Formula & Space group & Case & measured & Method & Remark & Result \\
\hline
La3Li2Sn2 & Immm & -2.4% biaxial strain in the (001) plane & - & DFT-PBEsol & - & atomic volume 28 Å3/atom \\
NpSb & #123 & - & - & PET-OMat-S (machine-learned potential) & - & bulk modulus K 65 GPa \\
NaTlMnH6 & #216 & - & - & rSCAN & not the ground state; doubtful: it includes the strain energy of another functional's geometry & heat of formation 0.0 eV atom⁻¹ \\
NO2 & #2 & under 3 GPa pressure & - & rVV10 & - & calculated min. direct gap 2.009 eV \\
Tl3PoF & Pm-3m & - & - & DFT (LDA) & without LO-TO splitting & maximum zone-center phonon frequency (no LO-TO splitting) 174 cm⁻¹ \\
Nb2Rh2AlSb & I-42d & - & - & DFT-HSE06 & - & C33 269.1 GPa; C44 86.37 GPa; ν_VRH 0.307; v_L (polycrystal) 5.928 km s⁻¹; v_t (polycrystal) 3.125 km s⁻¹; Debye characteristic temperature from elastic data 394.1 K \\
BaAl2O4 & #182 & (0001) plane strained biaxially by +2.4% & unstrained BaAl2O4 (P63): band gap 5.8 eV (approximate) & DFT-PBEsol & - & calculated min. direct gap 3.889 eV \\
In3Y4Fe2 & #10 & - & - & DFT-HSE06 & - & calculated band gap 0.0 eV \\